1. (001)-oriented Ni₂HfTe₃ surface [C2/m, No. 12], 14.2 Å thick layer: hybrid DFT (HSE06) calculated band gap 0.00 eV
2. (100)-oriented ZnCd₂SeTe₂ surface [Cmc2₁, No. 36], 19.8 Å thick layer: DFT (PBEsol) CBM depth below vacuum 4.13 eV
3. Bi₂Ni₂ZrMg [I4̄2d, No. 122]: DFT (r2SCAN) E_form -0.42 eV per atom
4. HfSe₅ [Cmcm, No. 63]: BEEF-vdW calculated band gap 0.00 eV
5. (112̄0)-oriented BeSrAsH surface [P3m1, No. 156], 7.9 Å thick layer: hybrid DFT (HSE06) calculated band gap 2.04 eV
6. HgSnS₂ [P3̄m1, No. 164], Pb replacing Sn, on 1 of 9 sublattice sites: hybrid DFT (HSE06) (remark: doubtful: it includes the strain energy of another functional's geometry) substitutional energy 1.47 eV
7. SrMg2In9 [P4/mmm], neutral Sr-on-Mg antisite, 24-atom cell, from the pure elements: hybrid DFT (HSE06) (remark: doubtful: it includes the strain energy of another functional's geometry) formation energy E_f -0.88 eV
8. (100)-oriented Zr₂HfN surface [Cmc2₁, No. 36], 6.4 Å thick layer: r²SCAN+SOC (remark: doubtful: it includes the strain energy of another functional's geometry) surface energy γ 2.19 J m-2